Calculated properties

Calculations on gaseous SiF3OSiF2 with ωB97M-V//ωB97X-D3(BJ) (remark: not checked against measurements) yield an adiabatic ionization energy (the cation is rearranged) of 8.19 eV. Calculations on gaseous Mo(CO)2(N2) (name: dicarbonyl(dinitrogen)molybdenum) with ωB97M-V//ωB97X-D3(BJ) (remark: not checked against measurements; unsure, as CCSD(T) disagrees; a ground state's spin is unsure) yield an adiabatic ionization energy of 7.08 eV.